Simulation summary

* CdSe in Fm-3m: PBEsol+SOC (remark: doubtful) near-Fermi-level density of states (DOS, window half-width ≈ 0.2 eV) 0.209 states/eV per atom
* Li2AuSn in F-43m, at 16 GPa: WC near-Fermi-level density of states (DOS, window half-width ≈ 0.2 eV) 0.215 states/eV per atom, average Fermi velocity 11.55 10⁵ m/s
* Al₂TaRu in I4/mmm, #139: TPSS near-Fermi-level density of states (DOS, window half-width ≈ 0.2 eV) 0.890 states/eV per atom, average Fermi velocity 4.429 10⁵ m/s, Drude ħω_p (rms average over x, y and z) 5.965 eV, Drude ħω_p (ab-plane component) 5.852 eV, c-axis Drude plasma frequency 6.186 eV, mean ρ_0 × λ over crystal directions 7.055 10⁻¹⁶ Ω m²
* Al₅Ta₃ in P4/mmm, #123: DFT-LDA near-Fermi-level density of states (DOS, window half-width ≈ 0.2 eV) 0.433 states/eV per atom
* hexagonal WC: GGA-PBEsol near-Fermi-level density of states (DOS, window half-width ≈ 0.2 eV) 0.145 states/eV per atom, Drude ħω_p (rms average over x, y and z) 3.322 eV, Drude ħω_p (ab-plane component) 3.362 eV, c-axis Drude plasma frequency 3.240 eV, mean ρ_0 × λ over crystal directions 24.74 10⁻¹⁶ Ω m², basal-plane resistivity scaling figure of merit (ρ_0λ) 23.41 10⁻¹⁶ Ω m²
* LaAuGa in P63/mmc: vdW-DF-C09 near-Fermi-level density of states (DOS, window half-width ≈ 0.2 eV) 0.726 states/eV per atom
* SrRh2P2 in I4/mmm: GGA-PBEsol near-Fermi-level density of states (DOS, window half-width ≈ 0.2 eV) 0.584 states/eV per atom, shear modulus (VRH average) 43.44 GPa, polycrystalline Young's modulus (Hill) 113.2 GPa, C11 200.1 GPa, C12 83.84 GPa, C13 65.68 GPa
* AlB2-type TiB₂: GGA-PBE near-Fermi-level density of states (DOS, window half-width ≈ 0.2 eV) 0.132 states/eV per atom
* TiAu2Al in Fm-3m: GGA-PBEsol near-Fermi-level density of states (DOS, window half-width ≈ 0.2 eV) 0.583 states/eV per atom, shear modulus (VRH average) 30.10 GPa, polycrystalline Young's modulus (Hill) 84.90 GPa, C11 167.2 GPa, C12 152.3 GPa, C44 68.82 GPa
* Ga₂Ni₂Lu in I4/mmm, #139: DFT-LDA near-Fermi-level density of states (DOS, window half-width ≈ 0.2 eV) 0.755 states/eV per atom
* L12 Pd₃Ti, -1.6% uniaxial strain along [001]: r²SCAN (remark: doubtful) near-Fermi-level density of states (DOS, window half-width ≈ 0.2 eV) 0.319 states/eV per atom
* AlCuIr in P3m1, #156: GGA-PBEsol near-Fermi-level density of states (DOS, window half-width ≈ 0.2 eV) 0.434 states/eV per atom, average Fermi velocity 5.558 10⁵ m/s, shear modulus (VRH average) 83.23 GPa, polycrystalline Young's modulus (Hill) 218.7 GPa, C11 332.0 GPa, C12 132.6 GPa